| compound | symmetry | system | theory | result |
|---|---|---|---|---|
| trigonal Tl2ZrF6 | P-3m1, trigonal | (0001)-plane biaxial strain: +3%, cell clamped out of plane | r2SCAN meta-GGA | energy relative to the unstrained cell 6.140 meV/atom; mean in-plane stress, positive in tension 1.709 GPa |
| tetragonal AgYPd2 | P4/mmm, tetragonal | - | PET-OMat-S (machine-learned potential) | bulk modulus 97 GPa |